Calculated properties

| Formula | Case | Theory | Remark | Result |
|---|---|---|---|---|
| a single Fe adatom at a close-packed step of V(110) | - | PBEsol | the adatom is metastable, as it's lower once it enters or rearranges the surface; functionals disagree on its spin | minimum V distance at the step's foot 2.09 Å; q$_{Bader}$ at the step foot -0.78 e; absolute Hirshfeld spin moment at the foot of the step 0.04 μB |
| antiparallel two-layer stack with HfSe$_{2}$ below, MgBr$_{2}$ above and atomic planes ordered AbC AcB from the bottom up | stacking listed bottom to top, anions in uppercase, layers strained to a common in-plane lattice constant | rev-vdW-DF2 | not checked against measurements | potential step (top vacuum minus bottom vacuum) 133.1 mV; interlayer shear mode (SM) frequency for rigid layers 14.3 cm^-1; rigid-layer breathing mode frequency 29.6 cm^-1 |